Computed values

Task: estimate the B2GP-PLYP-D3(BJ)//ωB97X-D3(BJ) result for gas-phase electron-impact dipolar dissociation of Pt(CO)3(C5H5N) to Pt(CO)3⁻ + C5H5N⁺ + e⁻ (py: pyridine) (remark: not checked against measurements).
Answer: thermochemical reaction threshold ΔE(0 K) 8.26 eV